First-principles data

When CaLa2Zn2 [P4/mbm] is calculated with r2SCAN meta-GGA, the mean atoms-in-molecules (AIM) charge on Ca is 1.03 e, the mean atoms-in-molecules (AIM) charge on La is 0.97 e and the mean atoms-in-molecules (AIM) charge on Zn is -1.48 e. We ran r²SCAN shifted to the HSE06 gap on CoC6N6H3 [P-31m] and found that its direct-transition absorption onset at α = 1 × 10⁴ cm⁻¹ is 6.87 eV, its computed absorption threshold measured from the band-gap energy is 0.12 eV, its direct-transition absorption onset at α = 10 × 10⁴ cm⁻¹ is 7.69 eV, its direct optical absorption coefficient α at λ = 589 nm is 0.00 per μm and its limiting efficiency of a 0.5-micrometre-thick solar cell based on the direct absorption spectrum is 0.0 %.